At the r²SCAN level, SrCu2SiS3Se in P1 shows a formation energy of -1.01 eV per atom.
At the PBEsol level, PbGe2Si2 in R3m shows a formation energy of 0.24 eV per atom.
According to SCAN+rVV10, tetragonal Sc4Hf2AlInC2 in I4/mmm, #139 has a formation energy of -0.72 eV per atom.
According to HSE06, Be2Pb2PAs3 in C2 has a formation energy of -0.09 eV per atom.
According to SOGGA, NbSi in Cmcm has a formation energy of -0.72 eV per atom.
At the PET-OMat-S (machine-learned potential) level, Al4As3Sb in P3m1 shows a formation energy of -0.37 eV per atom.
At the AM05 level, hexagonal Hf4GaPC2 in P-6m2, #187 shows a formation energy of -0.98 eV per atom.
At the SevenNet-0 (machine-learned potential) level, Ti2GeC in R-3m shows a formation energy of -0.88 eV per atom.
At the LDA level, orthorhombic BaPtAs2 in Cmcm, #63 (remark: doubtful: it includes the strain energy of another functional's geometry) shows a formation energy of -0.90 eV per atom.
According to HSE06+D3(BJ), HgSe in Pnma has a formation energy of -0.24 eV per atom. When HgSe (sphalerite, F-43m) is measured, the formation enthalpy is -58.6 kJ/mol.
According to PBEsol, FeCu2Zn4 in I4/mmm has a formation energy of 0.09 eV per atom.
At the PBEsol level, monoclinic Ti3NbCo4Ni2Al2 in Cm, #8 shows a formation energy of -0.42 eV per atom.
According to TM, tetragonal Ge5S4Se in I4/mmm, #139 (remark: doubtful: it includes the strain energy of another functional's geometry) has a formation energy of -0.22 eV per atom.
According to OFR2, monoclinic Hf2S3Se in Pm, #6 (remark: doubtful: it includes the strain energy of another functional's geometry) has a formation energy of -1.67 eV per atom.
At the LDA level, tetragonal MnZnSn in P4/nmm, #129 (remark: not the ground state; doubtful: it includes the strain energy of another functional's geometry) shows a formation energy of 0.19 eV per atom.
At the WC level, MoZr2C3 in P3m1 shows a formation energy of -0.01 eV per atom.
At the optB88-vdW level, Zn2GeSiAs4 in I-42m (remark: doubtful: it includes the strain energy of another functional's geometry) shows a formation energy of -0.12 eV per atom.
At the PET-OMat-S (machine-learned potential) level, orthorhombic La2NiZnSi2 in Pmm2, #25 shows a formation energy of -0.69 eV per atom.
According to PET-OMat-S (machine-learned potential), monoclinic Cd4MgBeSe5Te in Cm, #8 has a formation energy of -0.66 eV per atom.
According to MACE-MPA-0 (machine-learned potential), monoclinic LaNbS4 in C2/c, #15 has a formation energy of -1.35 eV per atom.
At the r²SCAN level, Ti4C5 in I4/m shows a formation energy of -0.17 eV per atom.
According to HSE06, Ti3InB in Pm-3m has a formation energy of -0.49 eV per atom.
According to r²SCAN, tetragonal AlSi5Mo2Ru4 in I4/mmm, #139 has a formation energy of -0.50 eV per atom.
According to HSE06, Pb5Te3SSe in Cm has a formation energy of -0.50 eV per atom.
According to LDA, monoclinic Ag2Ga2SSe3 in C2, #5 (remark: doubtful: it includes the strain energy of another functional's geometry) has a formation energy of -0.41 eV per atom.
According to WC, rhombohedral Cd5HgSSe5 in R3, #146 has a formation energy of -0.49 eV per atom.
At the PET-MAD-S 1.6 (machine-learned potential) level, cubic NaKTe in F-43m, #216 shows a formation energy of -1.15 eV per atom.
At the r²SCAN level, rhombohedral LiCa3Ru2Ga6 in R3m, #160 shows a formation energy of -0.43 eV per atom.
According to HSE06, monoclinic Sc2CuPdAl2 in C2/m, #12 has a formation energy of -0.70 eV per atom.
According to MS0, orthorhombic Hf3NbCN3 in Pmmm, #47 has a formation energy of -1.41 eV per atom.
At the HSE06 level, tetragonal Ca2CuPtN in P4/mmm, #123 shows a formation energy of -0.62 eV per atom.
At the AM05 level, rhombohedral Sn2Ge3Se2Te3 in R3m, #160 (remark: doubtful: it includes the strain energy of another functional's geometry) shows a formation energy of -0.18 eV per atom.